Simulation summary

- orthorhombic zirconium disilicide (space group Cmcm), one B atom captured by the Zr monovacancy, 3 Si and 1 Zr around the B atom, Si of the host moved out of lattice position: DFT-r2SCAN (remark: not checked against measurements) binding energy of interstitial B to the vacancy (positive if they attract, without zero-point energy) 1.45 eV, binding energy of interstitial B to the vacancy (positive if they attract, with zero-point energy) 1.45 eV